Simulation summary

BaZnSbF (P4/nmm) was studied in r2SCAN+rVV10, where its enthalpy of formation equals -2.03 eV per atom. Within r2SCAN, tetragonal H2 Pd1 Rh2 (I-4m2) is found to have an enthalpy of formation of 0.03 eV per atom. rhombohedral B8 F2 Nb5 (R-3m) was studied in r2SCAN, where its enthalpy of formation equals -1.04 eV per atom. trigonal Ge1 I2 La2 (P-3m1) was studied in HSE06+D3, where its enthalpy of formation equals -1.45 eV per atom. trigonal Cu1 Mg5 Sn3 (P3m1) was studied in r2SCAN, where its enthalpy of formation equals -0.12 eV per atom. rhombohedral F1 Pb3 S3 Tl1 (R3m) was studied in r2SCAN+rVV10, where its enthalpy of formation equals -0.96 eV per atom. cubic Pt1 Sn1 Te1 (P213) was studied in r2SCAN, where its enthalpy of formation equals -0.55 eV per atom. BiSnTe (P-3m1) was studied in r2SCAN, where its enthalpy of formation equals -0.09 eV per atom.